## H-terminated Si(110), reaction SiH4(g) + H* → SiH3* + H2(g) (exchange with a surface group; the molecule's Si atom gives one of its own H atoms to the leaving group, and takes the surface's) at a surface Si atom, surface supercell of 1.25 nm²
ωB97M-V//r²SCAN+rVV10 results
remark: not checked against measurements
precursor-state adsorption energy before reaction (negative = bound): -0.17 eV
reaction energy from separated reactants to separated products: -0.01 eV
energy of reaction from isolated reactants to adsorbed products, before any product desorbs: -0.03 eV
desorption energy of the gaseous product: 0.02 eV

## α-cristobalite SiO2(101) with 4.9 Q3 silanols (single Si-OH) per nm², reaction O-TaCl4* + AlMe3 → O-TaMeCl3* + AlMe2Cl (ligand swap with a co-reactant; following O-H* + TaCl5 → O-TaCl4* + HCl; the grafted Ta is bonded to one O and one OH of the surface), surface supercell of 1.63 nm²
HSE06-D3(BJ)//r²SCAN+rVV10 results
remark: not checked against measurements
precursor-state adsorption energy before reaction (negative = bound): -1.09 eV
reaction energy from separated reactants to separated products: -0.29 eV
best-site reaction energy including product desorption, from separated reactants to separated products (best of the sites found): -0.38 eV
energy of reaction from isolated reactants to adsorbed products, before any product desorbs: -1.65 eV
desorption energy of the gaseous product: 1.36 eV